Computed values

DFT-r2SCAN run on monoclinic HfO2 (P21/c), vacancy of O next to interstitial H, in its lowest form at each charge (remark: not checked against measurements) finished: algebraically smallest eigenvalue of Pij, the elastic dipole tensor, in the -1 charge state with EF at the valence-band edge (positive if the crystal expands) = -5.1 eV, intermediate principal value of the force dipole tensor (elastic dipole, positive for dilation of the crystal) in the -1 charge state, EF at the valence band top = -1.5 eV, elastic dipole tensor, max. principal value (q = -1, EF at VBM, > 0 for expansion) = 7.6 eV
DFT-HSE06 run on 4H-carborundum, manganese-on-silicon substitution (Mn_Si), in its lowest form at each charge (remark: not checked against measurements) finished: algebraically smallest eigenvalue of Pij, the elastic dipole tensor, in the +1 charge state with EF at the valence-band edge (positive if the crystal expands) = -1.0 eV, intermediate principal value of the force dipole tensor (elastic dipole, positive for dilation of the crystal) in the +1 charge state, EF at the valence band top = 3.4 eV, elastic dipole tensor, max. principal value (q = +1, EF at VBM, > 0 for expansion) = 3.4 eV